Computed values

near-interfacial O_i defect in an a-La₂O₃/a-SiO₂ stack, 2.0 Å into the amorphous SiO2 from interface 1, bonded to 1 La + 1 O + 1 Si at charge 0, bonded to 2 Si at charge -2
functional: TASK
remark: one site in one model; one charge is only metastable; includes a wider rearrangement of the stack; not converged with the cell's size; the same calculation in HSE06 missed its lab check
(0/-2) charge transition level above the VBM of amorphous La₂O₃: -0.02 eV